r²SCAN run on Ba3SrSn3Si [Imm2] finished: density = 5.00 g/cm³, decomposition energy ΔEd (compound minus competing phases) = 35 meV per atom, E_coh = 3.53 eV/atom, electronic DOS g(EF) = 0.25 per eV per atom
an independent-particle absorption spectrum (r2SCAN, shifted to HSE06's gap) run on SrSeBr [P2_1/c] (remark: by direct transitions alone, 0.49 eV above the indirect gap) finished: threshold energy hν for an absorption coefficient of 1 per micron = 2.26 eV
r2SCAN with independent particles and HSE06's gap, at long wavelengths run on SnF3 [Fm-3m] finished: independent-particle birefringence Δn in the long-wavelength limit = 0.000, zero-frequency IPA refractive index n(0) = 1.54
r²SCAN run on KGaS2 [C2/c] finished: magnetization M = 0.0 μB per atom
r²SCAN run on Sr2InSbO6 [P2_1/c] finished: electron density-of-states effective mass = 0.38 m₀, electron effective mass in the lightest direction = 0.35 m₀, effective electron mass mn* in the direction of largest mass = 0.41 m₀, vertical energy gap from the conduction band edge to the next band up = 2.99 eV, DOS effective mass md* for holes = 3.98 m₀, lowest hole effective mass in any crystal direction = 2.24 m₀
r²SCAN run on VCo2B [Pnma] finished: density = 7.80 g/cm³, E_coh = 5.39 eV/atom, electronic DOS g(EF) = 0.672 per eV per atom
r2SCAN+rVV10 run on LiLaI2 [P3m1] finished: enthalpy of formation = -1.2 eV/atom
optB86b-vdW run on ZrBrCl4 [P-1] finished: density = 2.95 g/cm³, decomposition energy ΔEd (compound minus competing phases) = 27 meV per atom
r2SCAN with the coupling to phonons run on AgTe2 [Pa-3] finished: r2SCAN Sommerfeld coefficient = 7.47 mJ/(mol K²)
r2SCAN+rVV10 run on ZnBN [R-3m] finished: magnetization M = 0.0 μB per atom
r2SCAN+rVV10 run on SbAsS3 [C2] finished: magnetization M = 0.0 μB per atom
r2SCAN+rVV10 run on Li4ZnAs2 [R3m] finished: enthalpy of formation = -0.7 eV/atom
r2SCAN+rVV10 run on Ho3Rh2Ge3 [Cmcm] finished: density = 9.84 g/cm³, decomposition energy ΔEd (compound minus competing phases) = 7 meV per atom, electronic DOS g(EF) = 0.39 per eV per atom
r²SCAN run on LuAlF6 [R-3] finished: electronic part of the relative permittivity (εel) = 1.98, frequency of the lowest Γ-point optical mode = 84 cm^-1, max. Gamma-point phonon frequency (incl. LO/TO splitting) = 714 cm^-1
r²SCAN run on NaYTiO4 [Pnma] (remark: without LO-TO splitting) finished: highest phonon wavenumber at q = 0 (without LO–TO splitting) = 684 cm^-1
PBEsol run on SrCaTl [Pnma] finished: computed VBM–CBM gap = 0.0 eV